Calculated properties

crystal & system & functional & remark & initial-state P 2p binding-energy shift from the perfect crystal (one atom 1.3 Å from the defect's centre) [eV] & initial-state P 2p binding-energy shift from the perfect crystal (mean over 2 atoms 3.0 Å from the defect's centre, the lower in value of 2 sorts there) [eV] & initial-state P 2p binding-energy shift from the perfect crystal (mean over 2 atoms 3.0 Å from the defect's centre, the higher in value of 2 sorts there) [eV] & initial-state Ga 2p binding-energy shift from the perfect crystal (mean over 4 atoms 3.3 Å from the defect's centre) [eV] & initial-state P 2p binding-energy shift from the perfect crystal (one atom 4.0 Å from the defect's centre) [eV] & initial-state P 2p binding-energy shift from the perfect crystal (one atom 4.1 Å from the defect's centre) [eV] \\
\hline
zinc-blende GaP & Ga-site Si paired with Ga-site Zn, in the q = 0 charge state & r²SCAN & such values missed their lab check, which had only other elements; one k-point can split like atoms by about 0.3 eV & 0.06 & -0.39 & 0.42 & 0.04 & 0.44 & -0.40 \\